Calculated properties

B2 YbIr (1 1 0), 6.9-Å-thick slab by r²SCAN -> E_surf 1.57 J/m^2
CaMgY2 (1 1 0) [P4/mmm, tetragonal], 7.9-Å-thick slab by vdW-DF3-opt2 (remark: doubtful: it includes the strain energy of another functional's geometry) -> E_surf 0.89 J/m^2
InGa4AsSb4 (0 1 0) [Cm, monoclinic], 6.5-Å-thick slab by HISS (remark: doubtful: it includes the strain energy of another functional's geometry) -> E_surf 0.60 J/m^2
HfTiN2 (0 0 1) [I4_1/amd, tetragonal], 4.4-Å-thick slab by r²SCAN -> E_surf 1.60 J/m^2
MnP-type iridium monosilicide (1 1 0) [Pnma, orthorhombic], 7.0-Å-thick slab by SOGGA (remark: doubtful: it includes the strain energy of another functional's geometry) -> E_surf 2.49 J/m^2
PtAu (0 0 1) [P4/nmm, tetragonal], 8.1-Å-thick slab by EAM (force field) -> E_surf 0.22 J/m^2
Cs2AgIrCl6 (1 1 0) [Fm-3m, cubic], 14.2-Å-thick slab by mBEEF (remark: doubtful: it includes the strain energy of another functional's geometry) -> E_surf 0.25 J/m^2
W7Ag (0 1 0) [Cmmm, orthorhombic], 4.4-Å-thick slab by EAM (force field) -> E_surf 2.28 J/m^2
Cd4HgS2Se3 [R3m], (11-20) surface, 6.4 Å film by BLYP (remark: doubtful: it includes the strain energy of another functional's geometry) -> E_surf 0.25 J/m^2
MgB [R-3m], (11-20) surface, 4.7 Å film by LDA (remark: doubtful: it includes the strain energy of another functional's geometry) -> E_surf 1.77 J/m^2
rhodium monoarsenide (1 0 0) [Pnma, orthorhombic], 8.4-Å-thick slab by TM (remark: doubtful: it includes the strain energy of another functional's geometry) -> E_surf 1.95 J/m^2
La2Rh2In (1 0 0) [P4/mbm, tetragonal], 11.4-Å-thick slab by SevenNet-l3i5 (machine-learned potential) -> E_surf 0.73 J/m^2
Nb2Rh2InSb (1 1 0) [I-42d, tetragonal], 8.7-Å-thick slab by WC (remark: doubtful: it includes the strain energy of another functional's geometry) -> E_surf 2.08 J/m^2
AgCd2AlSe4 (1 0 0) [I-42m, tetragonal], 9.0-Å-thick slab by r2SCAN+D3(BJ)-ATM (remark: doubtful: it includes the strain energy of another functional's geometry) -> E_surf 0.69 J/m^2
Pd2AsSe (0 0 1) [P2_1/c, monoclinic], 5.7-Å-thick slab by GGA-PBEsol -> E_surf 0.87 J/m^2
Mg2LaPt2 [I4/mmm], (100) surface, 8.1 Å film by LDA (remark: doubtful: it includes the strain energy of another functional's geometry) -> E_surf 1.24 J/m^2
Ca2ZrO4 (0 1 0) [Pbam, orthorhombic], 9.8-Å-thick slab by rigid-ion Morse (force field) -> E_surf 1.43 J/m^2
tricalcium dinitride (10-10) [R-3c, rhombohedral], 7.1-Å-thick slab by PBEsol+D3(BJ) (remark: doubtful: it includes the strain energy of another functional's geometry) -> E_surf 1.17 J/m^2
TaNi5 (1 0 0) [C2/m, monoclinic], 3.8-Å-thick slab by HSE (remark: doubtful: it includes the strain energy of another functional's geometry) -> E_surf 2.41 J/m^2
Ir3Rh2 (1 1 0) [I4/mmm, tetragonal], 3.8-Å-thick slab by GGA-PBEsol -> E_surf 3.14 J/m^2
La3FeC3 (0 1 0) [Cmcm, orthorhombic], 10.6-Å-thick slab by HSE (remark: doubtful: it includes the strain energy of another functional's geometry) -> E_surf 0.77 J/m^2
MoFe4 [I4/mmm], (101) surface, 8.4 Å film by EAM (force field) -> E_surf 1.90 J/m^2
AlB2-type titanium diboride (10-11) [P6/mmm, hexagonal], 12.1-Å-thick slab by GGA-PBEsol -> E_surf 3.50 J/m^2
LaPtGa3 (1 0 0) [I4mm, tetragonal], 8.7-Å-thick slab by MACE-MPA-0 (machine-learned potential) -> E_surf 1.03 J/m^2
MoAs [P-6m2], (11-20) surface, 8.3 Å film by HSE (remark: doubtful: it includes the strain energy of another functional's geometry) -> E_surf 2.20 J/m^2
Fe2CoPd3 (1 1 0) [P4/mmm, tetragonal], 3.7-Å-thick slab by r²SCAN -> E_surf 1.87 J/m^2
VHfTaO6 (1 0 0) [P4_2nm, tetragonal], 9.5-Å-thick slab by r²SCAN -> E_surf 1.36 J/m^2
PtPd8 (0 0 1) [I4/mmm, tetragonal], 3.9-Å-thick slab by HSE (remark: doubtful: it includes the strain energy of another functional's geometry) -> E_surf 1.55 J/m^2
CoAgAl2 (1 0 0) [I-4m2, tetragonal], 7.3-Å-thick slab by r²SCAN -> E_surf 1.63 J/m^2
PbSn2Te3 [Immm], (100) surface, 6.7 Å film by r²SCAN -> E_surf 0.42 J/m^2
RhPt4 [I4/m], (110) surface, 13.1 Å film by GGA-PBEsol -> E_surf 2.43 J/m^2
GdCd2 (11-20) [P6/mmm, hexagonal], 7.4-Å-thick slab by r²SCAN -> E_surf 1.07 J/m^2